First-principles data

When n-type conduction in Sc2SnTe4 (C2/m) is calculated with r2SCAN with spin–orbit coupling (remark: The undoped crystal's own electrons and holes change the coefficient by 10 μV/K or more up to 10¹⁹ per cm³ at 300 K, up to 10²⁰ at 600 K and up to 10²⁰ at 900 K, and the second set's often at heavier doping and lower temperature too. Those values hang on the gap, and on giving electrons and holes the same relaxation time. r2SCAN usually makes a gap too narrow. HSE06 gives these bands a gap of 0.27 eV), the Seebeck coefficient at 900 K (doping 1e+18 per cm³) is -46 μV/K, the Seebeck coefficient at 900 K (doping 1e+19 per cm³) is -59 μV/K, the Seebeck coefficient at 900 K (doping 1e+20 per cm³) is -142 μV/K and the Seebeck coefficient at 900 K (doping 1e+21 per cm³) is -102 μV/K.

We ran HSE06 with spin–orbit coupling on holes in BaSr2(AsO4)2 (R-3m) (remark: The holes are so heavy that they may hop rather than move in bands, which the calculation assumes) and found that its Seebeck coefficient at 900 K (doping 1e+18 per cm³) is 893 μV/K, its Seebeck coefficient at 900 K (doping 1e+19 per cm³) is 695 μV/K, its Seebeck coefficient at 900 K (doping 1e+20 per cm³) is 497 μV/K and its Seebeck coefficient at 900 K (doping 1e+21 per cm³) is 299 μV/K.